DFT results

Task: estimate the DFT (PBEsol) result for hexagonal SnRu3YSi (space group P-6m2) (+3.6% (0001) biaxial strain).
Answer: largest spin moment on one atom 0.000 μB

Q: What does DFT (r2SCAN) give for NaScMn2O4 (space group P4/nmm)?
A: The largest spin moment on one atom is 4.350 μB.

Q: What does DFT (PBE) give for cubic Ga3Ni2Ge (space group Fd-3m)?
A: The largest spin moment on one atom is 0.000 μB.

Q: What does PBE+U give for MgNi2Ti2O8 (space group Cmce)?
A: The largest spin moment on one atom is 1.490 μB.

Task: estimate the DFT (PBEsol) result for β-chromic phosphate (remark: not the ground state).
Answer: largest spin moment on one atom 2.795 μB
Experiment gives it an ordered moment of 2.5 μB (β, CrVO4 type, for Cr, neutron diffraction).

Q: What does DFT (PBE) give for tetragonal Sn2Ni2Sr (space group P4/nmm)?
A: The largest spin moment on one atom is 0.000 μB.

Q: What does DFT (PBEsol) give for monoclinic Zn3CoO4 (space group Pm)?
A: The largest spin moment on one atom is 2.222 μB.

Task: estimate the DFT (r2SCAN) result for harmunite (monocalcium ferrite).
Answer: largest spin moment on one atom 4.060 μB
Experiment gives it an ordered moment of 4 μB (for Fe, 4.2 K).